First-principles data

crystal & space group & method & minimum vertical band gap from one-shot GW with spin-orbit coupling [eV] & smallest vertical gap minus band gap by single-shot GW including spin-orbit effects [eV] \\
\hline
AsLuO$_{4}$ & I4$_{1}$/a & G₀W₀@r²SCAN (with r²SCAN's spin-orbit coupling added) & 6.73 & 0.00 \\
BaI$_{4}$Sr & P4/mmm & G₀W₀@r²SCAN (with r²SCAN's spin-orbit coupling added) & 5.13 & 0.00 \\
BaCaH$_{5}$Ir & P4/nmm & G₀W₀@r²SCAN (with r²SCAN's spin-orbit coupling added) & 1.37 & 0.10 \\
BaSiB2O6 & P21/c & G₀W₀@r²SCAN (with r²SCAN's spin-orbit coupling added) & 8.46 & 0.02 \\
BaLa$_{2}$Se$_{6}$Th & Pmc2$_{1}$ & G₀W₀@r²SCAN (with r²SCAN's spin-orbit coupling added) & 1.98 & 0.00 \\
BiClMgO$_{2}$ & P2$_{1}$/m & G₀W₀@r²SCAN (with r²SCAN's spin-orbit coupling added) & 5.59 & 0.24 \\
Cs$_{3}$F$_{6}$Tl & R-3 & G₀W₀@r²SCAN (with r²SCAN's spin-orbit coupling added) & 7.64 & 0.42 \\
BiCdIO$_{2}$ & P2$_{1}$/m & G₀W₀@r²SCAN (with r²SCAN's spin-orbit coupling added) & 3.46 & 0.19 \\